First-principles data

MoNiRu₂ [#187] / DFT (r2SCAN) / density of states within about 0.2 eV of the Fermi energy 1.271 states/eV per atom / average Fermi velocity 3.198 10⁵ m/s / direction-averaged Drude plasma frequency 6.024 eV / in-plane Drude plasma frequency 6.322 eV / unscreened plasma frequency along c 5.378 eV / (ρλ)_avg over directions 5.822 10⁻¹⁶ Ω m²
H₄LiNa₃S₄ [#1], same cell size and shape as Na₃LiH₄Se₄ / DFT (r2SCAN) / calculated Eg (direct) 3.631 eV
ordered ZnS₀.₇₅Te₀.₂₅ [#156] / HLE16 / harmonic mean of the directional hole effective masses 0.423 m_e
S₅Se₃Sn₃W [#6] / rVV10 / enthalpy of formation -0.4 eV/atom